First-principles data

At the PBEsol level, randomly placed Pd atoms on Ni sites in nickel monoaluminide (NiAl) in Pm-3m (12% of Ni sites, equivalent to 6.1 per 100 total lattice sites) shows a shortest distance from Pd to the nearest Pd of 2.89 Å, a shortest distance from Pd to the nearest Ni of 2.83 Å, a shortest distance from Pd to the nearest Al of 2.50 Å, a shortest distance from Ni to the nearest Ni of 2.80 Å, a shortest distance from Ni to the nearest Al of 2.43 Å and a shortest distance from Al to the nearest Al of 2.73 Å.